Calculated properties

1. ordered AlTe0.5Se0.5, sheet, at the lattice parameters of Ga2TeSe: PBE (remark: without LO-TO splitting) maximum zone-center phonon frequency (no LO-TO splitting) 430 cm-1
2. ordered Hf0.75Ti0.25O2 [P-4m2], at the lattice parameters of Hf3ZrO8: PBEsol (remark: without LO-TO splitting) maximum zone-center phonon frequency (no LO-TO splitting) 676 cm-1